{"formula": "Sn5Bi", "sg": "R-3m, #166", "case": "constrained to the In5Bi lattice", "xc": "PBE", "density of states within about 0.2 eV of the Fermi level [states/eV per atom]": 0.468}
{"formula": "Mn", "sg": "Im-3m, #229", "xc": "PW91", "remark": "not the ground state", "density of states within about 0.2 eV of the Fermi level [states/eV per atom]": 1.999, "mean Fermi velocity [10⁵ m/s]": 2.574, "spin polarisation near the Fermi level [%]": 58.45, "shear modulus (Hill average) [GPa]": 49.75, "Young's modulus (Hill average) [GPa]": 139.9, "elastic constant C11 [GPa]": 257.7, "experimental value": "Mn (I-43m): Young's modulus 201.6 GPa (298 K); Mn (complex cubic, I-43m): shear modulus 82.6 GPa (polycrystal)"}
{"formula": "CuO", "sg": "P4_2/mmc, #131", "case": "constrained to the AgO lattice", "xc": "PBE", "density of states within about 0.2 eV of the Fermi level [states/eV per atom]": 0.652, "mean Fermi velocity [10⁵ m/s]": 2.637}
{"formula": "kappa-Co3AlC", "case": "under +1.5% shear between [110] and [001]", "xc": "PBEsol", "remark": "doubtful", "density of states within about 0.2 eV of the Fermi level [states/eV per atom]": 0.492}
{"formula": "NiCu3", "sg": "Cmmm, #65", "case": "(100) in-plane biaxial strain of -1.2%", "xc": "LDA", "density of states within about 0.2 eV of the Fermi level [states/eV per atom]": 0.500, "mean Fermi velocity [10⁵ m/s]": 4.977}
{"formula": "TiCrN2", "sg": "P3m1, #156", "case": "uniaxially strained by +1.5% along [0001], zero transverse strain", "xc": "PBE", "density of states within about 0.2 eV of the Fermi level [states/eV per atom]": 0.666, "mean Fermi velocity [10⁵ m/s]": 3.308, "spin polarisation near the Fermi level [%]": -17.17, "largest spin moment on one atom [μB]": 2.176, "energy relative to the unstrained cell [meV/atom]": 1.497, "uniaxial stress, positive in tension [GPa]": 3.121}
{"formula": "HgCoO2", "sg": "R3m, #160", "xc": "PBEsol", "remark": "not the ground state", "density of states within about 0.2 eV of the Fermi level [states/eV per atom]": 0.570, "mean Fermi velocity [10⁵ m/s]": 1.940, "spin polarisation near the Fermi level [%]": -8.15, "largest spin moment on one atom [μB]": 0.595}
{"formula": "SiC", "sg": "P-6m2, #187", "xc": "PBE", "density of states within about 0.2 eV of the Fermi level [states/eV per atom]": 0.286, "mean Fermi velocity [10⁵ m/s]": 10.77, "energy relative to the P3m1 structure [meV/atom]": 1297}
{"formula": "NaPb", "sg": "P4/mmm", "xc": "PBEsol", "density of states within about 0.2 eV of the Fermi level [states/eV per atom]": 0.443}
{"formula": "HgCl", "sg": "Fm-3m, #225", "xc": "rev-vdW-DF2", "density of states within about 0.2 eV of the Fermi level [states/eV per atom]": 0.591, "mean Fermi velocity [10⁵ m/s]": 5.833, "energy relative to the I4/mmm structure [meV/atom]": 299.3}
{"formula": "Nb2W", "sg": "Fmmm, #69", "xc": "SCAN", "density of states within about 0.2 eV of the Fermi level [states/eV per atom]": 0.863, "mean Fermi velocity [10⁵ m/s]": 5.935}
{"formula": "LaPt3B", "sg": "P6/mmm, #191", "xc": "r2SCAN+rVV10", "density of states within about 0.2 eV of the Fermi level [states/eV per atom]": 0.388}
{"formula": "Ta3Ga", "sg": "Cmmm, #65", "case": "constrained to the V3Ga lattice", "xc": "PBE", "density of states within about 0.2 eV of the Fermi level [states/eV per atom]": 0.661, "mean Fermi velocity [10⁵ m/s]": 5.828}
{"formula": "Fe", "sg": "Fm-3m", "xc": "PBEsol", "density of states within about 0.2 eV of the Fermi level [states/eV per atom]": 1.636, "mean Fermi velocity [10⁵ m/s]": 3.779, "spin polarisation near the Fermi level [%]": -8.25, "shear modulus (Hill average) [GPa]": 192.0, "Young's modulus (Hill average) [GPa]": 468.3, "elastic constant C11 [GPa]": 439.0, "experimental value": "Fe (Im-3m): shear modulus 82 GPa (polycrystal, electrolytic), Young's modulus 211 GPa (electrolytic iron)"}
{"formula": "TaNbN2", "sg": "Imm2, #44", "case": "uniaxial strain ε = +1% along [001]", "xc": "SCAN", "remark": "doubtful", "density of states within about 0.2 eV of the Fermi level [states/eV per atom]": 0.045}
{"formula": "Mn2SSe", "sg": "P-6m2, #187", "case": "uniaxial strain ε = -1% along [1-100]", "xc": "PBE", "remark": "doubtful", "density of states within about 0.2 eV of the Fermi level [states/eV per atom]": 0.212}
{"formula": "MoTi3Si2Ge2", "sg": "Pmm2", "xc": "PBEsol", "density of states within about 0.2 eV of the Fermi level [states/eV per atom]": 0.513}
{"formula": "C15 LaMg2", "sg": "Fd-3m", "xc": "r2SCAN", "density of states within about 0.2 eV of the Fermi level [states/eV per atom]": 0.784, "melting point [K]": 1099, "experimental value": "melting point 775 °C (Cu2Mg type, incongruent)"}
{"formula": "BaZrTe6", "sg": "Amm2, #38", "case": "(001) in-plane biaxial strain of +3%", "xc": "PBE+D3(BJ)", "density of states within about 0.2 eV of the Fermi level [states/eV per atom]": 0.487, "energy relative to the unstrained cell [meV/atom]": 21.03, "mean in-plane stress, positive in tension [GPa]": 3.285}
{"formula": "Pd6GeSi2", "sg": "P-6", "case": "-1% uniaxial strain along [0001]", "xc": "PBE", "remark": "doubtful: the k-mesh, or the interpolation on it, may be too coarse", "density of states within about 0.2 eV of the Fermi level [states/eV per atom]": 0.220}
{"formula": "W7Nb", "sg": "P-4m2, #115", "case": "uniaxial strain ε = +0.8% along [100]", "xc": "LDA", "remark": "doubtful", "density of states within about 0.2 eV of the Fermi level [states/eV per atom]": 0.452}
{"formula": "RuPdNiSi6", "sg": "P3m1", "xc": "PBE", "density of states within about 0.2 eV of the Fermi level [states/eV per atom]": 0.247}
{"formula": "Fe2Ni", "sg": "I4/mmm, #139", "xc": "LDA", "density of states within about 0.2 eV of the Fermi level [states/eV per atom]": 0.834, "mean Fermi velocity [10⁵ m/s]": 3.488, "spin polarisation near the Fermi level [%]": -32.97, "largest spin moment on one atom [μB]": 2.496}
{"formula": "KBi2", "sg": "Fd-3m", "xc": "PBEsol", "remark": "doubtful", "density of states within about 0.2 eV of the Fermi level [states/eV per atom]": 0.618}